Simulation summary

GW (G0W0@PBEsol) run on trigonal GeSi₃C₄ (P3m1, trigonal), -1.5% equibiaxial strain in (0001) finished: computed band gap = 2.7 eV
r2SCAN meta-GGA run on hexagonal NiMg₂ finished: density of states within about 0.4 eV of the Fermi level = 0.484 states/eV per atom
PET-OMAD-S (machine-learned potential) run on fluorite-type CuAl₂ (Fm3̄m, cubic) finished: lowest optical phonon at the zone centre (negative if imaginary) = 260.3 cm⁻¹
DFT (PBE) run on tetragonal HfSc₂SnO₆ (P4/mmm, tetragonal), P = 6 GPa (remark: doubtful) finished: hole mass (harmonic mean over directions) = 1.147 m_e